Simulation summary

According to DFT-LDA, Os substituting for Ir in MoIrO6 (P4/mnc) (1 in 4) (remark: doubtful: it includes the strain energy of another functional's geometry) has a ΔE_sub of -2.53 eV. According to DFT-LDA, Zr3Pt (Pm-3n) has a D(E) averaged from about 0.4 eV below to about 0.4 eV above E_F of 1.104 states/eV per atom.